{"formula": "Ag5InMg2", "sg": "No. 55", "xc": "DFT-r2SCAN", "E_ads of H2O (r2SCAN) [eV]": -0.70, "E_ads of NH3 (r2SCAN) [eV]": -0.91, "adsorption energy of H2O relative to that of NH3 at the r²SCAN level [eV]": 0.208}
{"formula": "Br6HfNi", "sg": "No. 163", "xc": "r²SCAN+rVV10", "volume [A^3/atom]": 28}